1. CuMnGeS4 [Imma]: r2SCAN phonon contribution to the Helmholtz free energy (T = 50 K) 38 meV/atom, phonon contribution to the Helmholtz free energy (T = 100 K) 36 meV/atom, phonon contribution to the Helmholtz free energy (T = 200 K) 21 meV/atom, phonon contribution to the Helmholtz free energy (T = 298 K) -4 meV/atom, phonon contribution to the Helmholtz free energy (T = 600 K) -123 meV/atom, phonon contribution to the Helmholtz free energy (T = 1000 K) -338 meV/atom
2. Gd3AlVS7 [P63]: r2SCAN phonon contribution to the Helmholtz free energy (T = 50 K) 39 meV/atom, phonon contribution to the Helmholtz free energy (T = 100 K) 36 meV/atom, phonon contribution to the Helmholtz free energy (T = 200 K) 21 meV/atom, phonon contribution to the Helmholtz free energy (T = 298 K) -5 meV/atom, phonon contribution to the Helmholtz free energy (T = 600 K) -125 meV/atom, phonon contribution to the Helmholtz free energy (T = 1000 K) -343 meV/atom
3. anticotunnite Mg2Si: r2SCAN phonon contribution to the Helmholtz free energy (T = 50 K) 39 meV/atom, phonon contribution to the Helmholtz free energy (T = 100 K) 37 meV/atom, phonon contribution to the Helmholtz free energy (T = 200 K) 23 meV/atom, phonon contribution to the Helmholtz free energy (T = 298 K) -1 meV/atom, phonon contribution to the Helmholtz free energy (T = 600 K) -116 meV/atom, phonon contribution to the Helmholtz free energy (T = 1000 K) -327 meV/atom
4. CoNiSi4 [R-3m]: r2SCAN phonon contribution to the Helmholtz free energy (T = 50 K) 56 meV/atom, phonon contribution to the Helmholtz free energy (T = 100 K) 55 meV/atom, phonon contribution to the Helmholtz free energy (T = 200 K) 47 meV/atom, phonon contribution to the Helmholtz free energy (T = 298 K) 31 meV/atom, phonon contribution to the Helmholtz free energy (T = 600 K) -56 meV/atom, phonon contribution to the Helmholtz free energy (T = 1000 K) -230 meV/atom
5. ZnC6H2O4N2·2H2O [P-1]: r2SCAN+rVV10 phonon contribution to the Helmholtz free energy (T = 50 K) 178 meV/atom, phonon contribution to the Helmholtz free energy (T = 100 K) 177 meV/atom, phonon contribution to the Helmholtz free energy (T = 200 K) 171 meV/atom, phonon contribution to the Helmholtz free energy (T = 298 K) 161 meV/atom, phonon contribution to the Helmholtz free energy (T = 600 K) 108 meV/atom, phonon contribution to the Helmholtz free energy (T = 1000 K) -4 meV/atom
6. SnTa2O6 [C2/c]: r2SCAN phonon contribution to the Helmholtz free energy (T = 50 K) 64 meV/atom, phonon contribution to the Helmholtz free energy (T = 100 K) 62 meV/atom, phonon contribution to the Helmholtz free energy (T = 200 K) 52 meV/atom, phonon contribution to the Helmholtz free energy (T = 298 K) 33 meV/atom, phonon contribution to the Helmholtz free energy (T = 600 K) -59 meV/atom, phonon contribution to the Helmholtz free energy (T = 1000 K) -237 meV/atom
7. Sr2MnTaO6 [P21/c]: r2SCAN+U phonon contribution to the Helmholtz free energy (T = 50 K) 58 meV/atom, phonon contribution to the Helmholtz free energy (T = 100 K) 56 meV/atom, phonon contribution to the Helmholtz free energy (T = 200 K) 45 meV/atom, phonon contribution to the Helmholtz free energy (T = 298 K) 26 meV/atom, phonon contribution to the Helmholtz free energy (T = 600 K) -71 meV/atom, phonon contribution to the Helmholtz free energy (T = 1000 K) -257 meV/atom
8. AgScP2S6 [P-31c]: r2SCAN+rVV10 phonon contribution to the Helmholtz free energy (T = 50 K) 47 meV/atom, phonon contribution to the Helmholtz free energy (T = 100 K) 43 meV/atom, phonon contribution to the Helmholtz free energy (T = 200 K) 27 meV/atom, phonon contribution to the Helmholtz free energy (T = 298 K) 2 meV/atom, phonon contribution to the Helmholtz free energy (T = 600 K) -116 meV/atom, phonon contribution to the Helmholtz free energy (T = 1000 K) -329 meV/atom
9. La2O2(CN2) [P-3m1]: r2SCAN phonon contribution to the Helmholtz free energy (T = 50 K) 77 meV/atom, phonon contribution to the Helmholtz free energy (T = 100 K) 75 meV/atom, phonon contribution to the Helmholtz free energy (T = 200 K) 64 meV/atom, phonon contribution to the Helmholtz free energy (T = 298 K) 46 meV/atom, phonon contribution to the Helmholtz free energy (T = 600 K) -47 meV/atom, phonon contribution to the Helmholtz free energy (T = 1000 K) -224 meV/atom
10. YScGe2O7 [C2]: r2SCAN phonon contribution to the Helmholtz free energy (T = 50 K) 72 meV/atom, phonon contribution to the Helmholtz free energy (T = 100 K) 71 meV/atom, phonon contribution to the Helmholtz free energy (T = 200 K) 62 meV/atom, phonon contribution to the Helmholtz free energy (T = 298 K) 46 meV/atom, phonon contribution to the Helmholtz free energy (T = 600 K) -37 meV/atom, phonon contribution to the Helmholtz free energy (T = 1000 K) -203 meV/atom
11. KAgCO3 [Ibca]: r2SCAN phonon contribution to the Helmholtz free energy (T = 50 K) 84 meV/atom, phonon contribution to the Helmholtz free energy (T = 100 K) 80 meV/atom, phonon contribution to the Helmholtz free energy (T = 200 K) 66 meV/atom, phonon contribution to the Helmholtz free energy (T = 298 K) 44 meV/atom, phonon contribution to the Helmholtz free energy (T = 600 K) -55 meV/atom, phonon contribution to the Helmholtz free energy (T = 1000 K) -239 meV/atom
12. zincblende GaP [F-43m]: r2SCAN phonon contribution to the Helmholtz free energy (T = 50 K) 46 meV/atom, phonon contribution to the Helmholtz free energy (T = 100 K) 44 meV/atom, phonon contribution to the Helmholtz free energy (T = 200 K) 31 meV/atom, phonon contribution to the Helmholtz free energy (T = 298 K) 9 meV/atom, phonon contribution to the Helmholtz free energy (T = 600 K) -98 meV/atom, phonon contribution to the Helmholtz free energy (T = 1000 K) -299 meV/atom